DFT results

crystal, symmetry, method, formation energy [eV/atom]
GaIrLi2, F-43m, r2SCAN, -0.45